Computed values

crystal  system  method  remark  net Bader charge of the hafnium atom in the ground state [e]  atoms-in-molecules (AIM) charge on Hf with the core vacancy present and its charge counted [e]
F-terminated monoclinic HfO2(001) (7.6 bridging F/nm²)  surface Hf atom (bonded to 4 O and 2 F, and to F of the adsorbate; 1.5 Å below the adsorbate-free surface's top heavy atom) beside reacted NF3 (split into NO (with O from the slab, with no bond to the surface) and 3 × F (on Hf)), θ = 0.95 nm⁻²  r²SCAN on r²SCAN+rVV10 geometries  one of several forms of this termination; the surface is metastable, as it has a lower form; other products may be lower  2.72  2.89